Simulation summary

Calculations on an ordered monolayer of the phosphonic acid C12H27O3P (R-PO(OH)2 → RPO3* + H2, R = dodecyl) on clean Cu(111) with optB88-vdW on rev-vdW-DF2 geometries (remark: not checked against measurements; a small difference, which magnifies errors; at one density or more, includes a rearrangement of the surface; at one density or more, without spin, though the layer may be magnetic) yield a reaction energy per additional molecule as coverage goes from 4.55 to 5.21 nm⁻² (negative if favourable) of 0.8 eV.

With rev-vdW-DF2//r2SCAN+rVV10, we obtain for an inhibitor layer of hexamethyldisilazane (bound by SiMe3(NHSiMe3) + H* → SiC3H9* + SiC3H11N) on amorphous HfO2 with 6.7 OH per nm² (1.19 nm² cell) (remark: r2SCAN+rVV10 missed its lab check on layers' densities and losses; one patch of a glass that a learned potential made; this layer may not form) a mean reaction energy of the molecules added between 0 and 0.8 per nm² of -0.74 eV, a mean reaction energy of the molecules added between 0.8 and 1.7 per nm² of -0.77 eV, a mean reaction energy of the molecules added between 1.7 and 2.5 per nm² of -0.48 eV and a mean reaction energy of the molecules added between 2.5 and 3.3 per nm² of -0.17 eV.